Computed values

c-In2O3, substitutional lithium impurity at the indium site (Li_In), In site of C2 symmetry, charge state +1, 1 unpaired electrons, carrier scattering excluded, 1×10^20 cm^-3 defects by r2SCAN + T-matrix and Boltzmann transport (remark: this method missed its lab check on dopants that give free carriers; the defect's scattering is probably a little low; leaves out scattering by the defect's spin or reorientation; rough, as an atom is too loosely held to be harmonic) -> 200 K lattice thermal conductivity 14.1 W/m-K, 400 K lattice thermal conductivity 7.58 W/m-K, 600 K lattice thermal conductivity 5.42 W/m-K
diamond cubic Si [Fd-3m], interstitial Ta, charge +2, 3 unpaired electrons, no free-carrier scattering, 1e20 defects/cm³ by PBEsol (partly with r2SCAN force constants) + T-matrix and Boltzmann transport (remark: the same calculation in r2SCAN missed its lab check on dopants that give free carriers; leaves out scattering by the defect's spin or reorientation) -> 200 K lattice thermal conductivity 54.5 W/m-K, 400 K lattice thermal conductivity 33.8 W/m-K, 600 K lattice thermal conductivity 25.4 W/m-K